Calculated properties

Compound  Theory  Remark  Result
single Co adatom on Rh(111) covered by one pseudomorphic Ru layer  r²SCAN+rVV10  not checked against measurements; the program warned about an electronic state; the slab's magnetism may be an artefact; the added element's arrangement is assumed  adatom migration barrier for hopping in the most favorable direction 0.212 eV
single Co adatom on Cu(111) with Sb in a quarter of its top layer  GGA-PBEsol  not checked against measurements; the added element's arrangement is assumed  adatom migration barrier for hopping in the most favorable direction 0.306 eV; adatom–surface atom exchange barrier, E_ex 0.648 eV